Computed values

crystal	system	theory	remark	electric quadrupole coupling constant C_Q of the O-17 nucleus [MHz]
amorphous In-Ga oxide (In:Ga = 3:1)	O atom (bonded to 2 In and 1 Ga; 3.43 Å from the defect) at an O vacancy (charge 0; the missing O was bonded to 3 In; nearest metals In at 1.6 Å, In at 1.8 Å, In at 2.3 Å, Ga at 3.6 Å and In at 3.8 Å)	LAK on r²SCAN geometries	such values missed their lab check; a learned potential made the glass; the sign means little, as η is near 1	-3.68